DFT results

The (20-21) facet of hexagonal MnBe2 (P6_3/mmc) was studied in r2SCAN meta-GGA, where its work function equals 4.64 eV. The (110) facet of orthorhombic Ti5Rh6Al (Immm) was studied in r2SCAN meta-GGA, where its work function equals 3.51 eV. Within r2SCAN meta-GGA, the (100) facet of orthorhombic CePd2Sn3 (Pbcm) is found to have a work function of 4.73 eV. The (103) surface of MnFeB (Fmmm) was studied in r2SCAN meta-GGA, where its work function equals 4.43 eV. Within r2SCAN meta-GGA, the (10-13) facet of hexagonal Zr4Al3 (P6/mmm) is found to have a work function of 3.88 eV. Within r2SCAN meta-GGA, the (103) facet of orthorhombic TiTa2C3 (Immm) is found to have a work function of 3.55 eV. Within r2SCAN meta-GGA, the (201) surface of MgHf2Pt2 (P4/mbm) is found to have a work function of 3.93 eV. Within r2SCAN meta-GGA, the (201) facet of monoclinic Sr3MgAu3 (C2/m) is found to have a work function of 2.54 eV. Within r2SCAN meta-GGA, the (130) facet of orthorhombic Hf3MnN (Cmcm) is found to have a work function of 4.03 eV. Within r2SCAN meta-GGA, the (110) facet of cubic ScRh2Tl (Fm-3m) is found to have a work function of 4.15 eV. The (102) facet of tetragonal Ti3Re2Pt (P4/mmm) was studied in r2SCAN meta-GGA, where its work function equals 4.16 eV. Within r2SCAN meta-GGA, the (201) surface of Y2Ge (Pnma) is found to have a work function of 3.34 eV. Within r2SCAN+rVV10, the (110) facet of tetragonal ZrCuSiAs (P4/nmm) is found to have a work function of 4.26 eV. Within r2SCAN meta-GGA, the (111) surface of GdPdIn (Pnma) is found to have a work function of 3.45 eV. The (10-11) facet of Chevrel phase HoMo6Se8 was studied in r2SCAN meta-GGA, where its work function equals 4.77 eV. The (311) surface of Y6In2N (Fm-3m) was studied in r2SCAN meta-GGA, where its work function equals 3.24 eV. Within r2SCAN+rVV10, the (001) facet of tetragonal Sc5Bi4Te (I4/m) is found to have a work function of 3.87 eV. Within r2SCAN meta-GGA, the (102) facet of orthorhombic TmWC2 (Pnma) is found to have a work function of 3.46 eV. The (520) surface of Nb3Al2N (P4132) was studied in r2SCAN meta-GGA, where its work function equals 3.90 eV. Within r2SCAN+rVV10, the (001) facet of orthorhombic YNi2Ga (Pnma) (without spin polarization) is found to have a work function of 3.61 eV. Within r2SCAN meta-GGA, the (201) facet of tetragonal Gd2Pd2In (P4/mbm) is found to have a work function of 3.45 eV. Within r2SCAN meta-GGA, the (10-14) facet of rhombohedral Er3Mn2Co7 (R-3m) is found to have a work function of 3.20 eV. Within r2SCAN meta-GGA, the (311) surface of Ti2CuGa (P4/mmm) is found to have a work function of 3.86 eV. Within r2SCAN+rVV10, the (110) surface of UReB4 (Pbam) is found to have a work function of 3.37 eV. The (212) facet of tetragonal HfTiRh2 (P4/mmm) was studied in r2SCAN meta-GGA, where its work function equals 3.85 eV. Within r2SCAN meta-GGA, the (100) surface of Ba2W2N5 (P21/c) is found to have a work function of 1.49 eV. The (105) surface of Ti2Ta3Mo4 (I4/mmm) was studied in DFT-LDA, where its work function equals 4.41 eV. The (001) surface of Sc5As4Te (Immm) was studied in r2SCAN+rVV10, where its work function equals 3.56 eV. Within r2SCAN meta-GGA, the (101) surface of Ca2PtN2 (Immm) is found to have a work function of 1.95 eV. The (310) facet of tetragonal La2MgSi2 (P4/mbm) was studied in r2SCAN meta-GGA, where its work function equals 3.21 eV. The (110) facet of cubic Ti4Hg2N (Fd-3m) was studied in r2SCAN+rVV10, where its work function equals 3.80 eV. The (20-1) facet of triclinic Mn4Fe3Al2 (P-1) was studied in r2SCAN meta-GGA, where its work function equals 4.32 eV.